LAK on r²SCAN geometries gives an In atom (bonded to 6 O; 3.21 Å from the defect) at an O vacancy holding two H (charge 0; as two H on metals; the missing O was bonded to 3 In; nearest metals In at 2.2 Å, In at 2.3 Å, In at 2.4 Å, In at 3.2 Å and In at 3.2 Å) in amorphous In2O3 (remark: such values missed their lab check, which had only other elements; a learned potential made the glass) a quadrupole coupling C_Q of ¹¹⁵In of 117 MHz.
r2SCAN predicts that an In atom (with a share of the trapped electrons; neighbours O at 2.10, 2.13, 2.17 and 2.24 Å; nearest metal In at 2.99 Å; 2.02 Å from the defect) at an O vacancy (charge 0; the missing O was bonded to 3 In; nearest metals In at 1.7 Å, In at 2.0 Å, In at 2.2 Å, In at 3.2 Å and In at 3.3 Å) in amorphous ternary oxide containing indium and gallium in a mole ratio of 2 to 1 (remark: such values missed their lab check, which had only other elements; a learned potential made the glass; the sign means little, as η is near 1) has a quadrupole coupling C_Q of ¹¹⁵In of -113 MHz and a field-gradient asymmetry η of 0.73.
r2SCAN gives an In atom (bonded to 6 O; 3.80 Å from the defect) (the lower in coupling of 2 such) at an O vacancy holding one H (charge +1; as H on metal; the missing O was bonded to 3 In; nearest metals In at 2.0 Å, In at 2.3 Å, In at 3.4 Å, In at 3.6 Å and In at 3.8 Å) in amorphous In-Zn oxide (In:Zn = 2:1) (remark: such values missed their lab check, which had only other elements; a learned potential made the glass) a quadrupole coupling C_Q of ¹¹⁵In of -122 MHz and a field-gradient asymmetry η of 0.76.
HSE06 on r²SCAN geometries gives an In atom (bonded to 5 O; to 6 O without the defect; 3.99 Å from the defect) at an O vacancy (charge 0; the missing O was bonded to 1 In, 2 Ga and 1 Zn; nearest metals In at 1.6 Å, Ga at 1.7 Å, Ga at 2.3 Å, Zn at 2.8 Å and Ga at 3.4 Å) in amorphous oxide with a metal composition of In:Ga:Zn = 2:3:1 (remark: such values missed their lab check, which had only other elements; a learned potential made the glass) a quadrupole coupling C_Q of ¹¹⁵In of -159 MHz.
r2SCAN gives an In atom (bonded to 6 O; 3.28 Å from the defect) at interstitial H (charge +1; as a hydroxyl; nearest metals In at 2.6 Å, In at 2.6 Å, In at 2.6 Å, In at 2.8 Å and In at 3.2 Å) in amorphous ternary oxide containing indium and gallium in a mole ratio of 3 to 1 (remark: such values missed their lab check, which had only other elements; a learned potential made the glass; includes a lasting rearrangement of the glass) a quadrupole coupling C_Q of ¹¹⁵In of 215 MHz and a field-gradient asymmetry η of 0.66.
HSE06 on r²SCAN geometries predicts that an In atom (bonded to 5 O; 3.43 Å from the defect) at an O vacancy holding one H (charge +1; as H on metal; the missing O was bonded to 4 In; nearest metals In at 2.0 Å, In at 2.4 Å, In at 2.4 Å, In at 2.9 Å and In at 3.4 Å) in amorphous ternary oxide containing indium and zinc in a mole ratio of 5 to 1 (remark: such values missed their lab check, which had only other elements; a learned potential made the glass) has a quadrupole coupling C_Q of ¹¹⁵In of 205 MHz.
HSE06 on r²SCAN geometries predicts that an In atom (neighbours O at 2.03, 2.06, 2.10, 2.17 and 2.36 Å; nearest metal Zn at 3.00 Å; 1.95 Å from the defect) at an O vacancy (charge +2; the missing O was bonded to 2 In and 2 Zn; nearest metals Zn at 1.9 Å, In at 1.9 Å, Zn at 2.0 Å, In at 2.5 Å and Zn at 3.0 Å) in amorphous In-Zn oxide (In:Zn = 1:2) (remark: such values missed their lab check, which had only other elements; a learned potential made the glass) has a quadrupole coupling C_Q of ¹¹⁵In of 270 MHz and a field-gradient asymmetry η of 0.82.
HSE06 on r²SCAN geometries gives an In atom (bonded to 6 O; to 5 O without the defect; 2.20 Å from the defect) at an O vacancy (charge +2; the missing O was bonded to 4 In; nearest metals In at 2.1 Å, In at 2.2 Å, In at 2.5 Å, In at 2.7 Å and In at 3.0 Å) in amorphous oxide with a metal composition of In:Ga:Zn = 10:1:1 (remark: such values missed their lab check, which had only other elements; a learned potential made the glass; includes a lasting rearrangement of the glass) a quadrupole coupling C_Q of ¹¹⁵In of -166 MHz.